First-principles data

Within r2SCAN+D3(BJ)+SOC, TiSn₃S₆Te₂ [P3m1, no. 156] is found to have a volume per atom of 24.2 Å³ per atom.